DFT results

* the gas-phase protolysis AlF3 + N2H4 → Al(NH2NH)F2 + HF: ωB97X-D3(BJ) length of the reacting Al–F bond in the first reactant 1.64 Å, BO_Mayer(Al–F) of the reacting bond in reactant 1 1.15, Hirshfeld charge of Al in the first reactant 0.86 e, bond distance d(H–N) (reactant 2, reacting bond) 1.02 Å, H–N Mayer bond order in the second reactant (reacting bond) 0.99
* InF$_2$I···AlFI$_2$ product complex formed by gas-phase ligand exchange between InF$_3$ and AlI$_3$, S = 0: ωB97X-D3(BJ) aluminum–fluorine distance for the bond that the reaction forms 1.65 Å, Al-F MBO (bond formed on reaction) 1.14
* the gas-phase protolysis AlF3 + H2O2 → Al(OOH)F2 + HF: ωB97X-D3(BJ) length of the reacting Al–F bond in the first reactant 1.64 Å, BO_Mayer(Al–F) of the reacting bond in reactant 1 1.15, Hirshfeld charge of Al in the first reactant 0.86 e, bond distance d(H–O) (reactant 2, reacting bond) 0.97 Å, H–O Mayer bond order in the second reactant (reacting bond) 0.98
* product complex for the gas-phase ligand-exchange reaction MoF₅ + AlCl₃ → MoClF₄ + AlCl₂F, doublet: ωB97X-V aluminum–fluorine distance for the bond that the reaction forms 1.79 Å, Al-F MBO (bond formed on reaction) 0.66
* gaseous AlF2Br, name: bromodifluoroaluminium: ωB97X-D3(BJ) Al–F distance (center to ligand) 1.637 Å, Al–Br separation 2.211 Å, narrowest Br–Al–F angle 120 deg, θ$_{max}$(Br–Al–F) 121 deg, angle F-Al-F 119 deg
* pre-reaction complex of the gas-phase protolysis AlF$_3$ + CH$_3$CH(CH$_3$)OH → Al(CH$_3$CH(CH$_3$)O)F$_2$ + HF, S = 0: ωB97X-D3(BJ) Al-F bond length (bond that breaks during the reaction) 1.67 Å, Mayer bond order of the Al–F bond broken in the reaction 1.06, H-O bond length (bond that breaks during the reaction) 0.97 Å, Mayer bond order of the H–O bond broken in the reaction 0.93, aluminum–oxygen distance for the bond that the reaction forms 1.90 Å, Al-O MBO (bond formed on reaction) 0.57
* product complex for the gas-phase ligand-exchange reaction NbF₅ + AlCl₃ → NbClF₄ + AlCl₂F, singlet: ωB97X-D3(BJ) aluminum–fluorine distance for the bond that the reaction forms 1.78 Å, Al-F MBO (bond formed on reaction) 0.66
* HfHF$_3$···Al(CH$_3$)$_2$F product complex formed by gas-phase ligand exchange between HfF$_4$ and AlH(CH$_3$)$_2$, S = 0: ωB97X-D3(BJ) aluminum–fluorine distance for the bond that the reaction forms 1.83 Å, Al-F MBO (bond formed on reaction) 0.56
* gaseous AlFCl, name: chlorofluoroaluminium: ωB97X-D3(BJ) Al–F separation 1.654 Å, Al–Cl separation 2.098 Å, bond angle ∠(Cl–Al–F) 118 deg
* MoF$_6$ + Al(C$_2$H$_5$)$_3$ → Mo(C$_2$H$_5$)F$_5$ + Al(C$_2$H$_5$)$_2$F ligand-exchange transition state in the gas phase, singlet PES: ωB97X-D3(BJ) length of the developing aluminum–fluorine bond 1.99 Å, Mayer bond order of the developing aluminum–fluorine bond 0.26
* gas-phase insertion pathway from AlF$_3$ + SiCl$_2$ to Al(SiCl$_2$F)F$_2$: ωB97X-D3(BJ) length of the reacting Al–F bond in the first reactant 1.64 Å, BO_Mayer(Al–F) of the reacting bond in reactant 1 1.15, Hirshfeld charge of Al in the first reactant 0.86 e
* gas-phase abstraction reaction of H atoms with AlF$_3$ to give AlF$_2$ and HF: ωB97X-D3(BJ) length of the reacting Al–F bond in the first reactant 1.64 Å, BO_Mayer(Al–F) of the reacting bond in reactant 1 1.15, Hirshfeld charge of Al in the first reactant 0.86 e